S diffusion along the Σ5 (310)[001] symmetric tilt grain boundary in fcc Rh; r2SCAN (remark: this method missed its lab check); relative energy of substitutional S, referenced to the most stable S state there: 0.41 eV; energy of the S–vacancy complex on Rh sites above the most stable S configuration there: 0.95 eV; excess energy of interstitial or interstitialcy S over the most favorable S state there: 0.00 eV